Calculated properties

optB88-vdW predicts that CsKF2 [P4/mmm] (remark: doubtful: it includes the strain energy of another functional's geometry) has a CsF–KF mixing energy (Fm-3m endmembers as reference) of 69.26 meV/atom.